DFT (r2SCAN) gives Ba2(BO3)I (P-3m1, no. 164) a constant-volume temperature coefficient of the bandgap at 300 K of -0.98 meV/K, an explicit (electron-phonon) part of the zero-point shift of E_g of -374 meV and an explicit electron-phonon contribution to the E_g shift at 300 K (zero-point plus thermal) of -576 meV.

DFT (r2SCAN) predicts that BiO2 (C2/c) has an implicit (volume expansion) part of the temperature derivative of the energy gap at 300 K of -0.09 meV/K, a band gap shift due to zero-point lattice expansion of -30 meV and an implicit (lattice dilation) shift of E_g at 300 K from its static-lattice value of -45 meV.

DFT (r2SCAN) predicts that BaPd2S4 (P21/m) has a constant-volume temperature coefficient of the bandgap at 300 K of -0.44 meV/K, an explicit (electron-phonon) part of the zero-point shift of E_g of -86 meV and an explicit electron-phonon contribution to the E_g shift at 300 K (zero-point plus thermal) of -181 meV.

DFT (r2SCAN) gives ordered Cd0.125Zn0.875Se (F-43m, no. 216) a constant-volume temperature coefficient of the bandgap at 300 K of -0.30 meV/K, an explicit (electron-phonon) part of the zero-point shift of E_g of -62 meV and an explicit electron-phonon contribution to the E_g shift at 300 K (zero-point plus thermal) of -127 meV.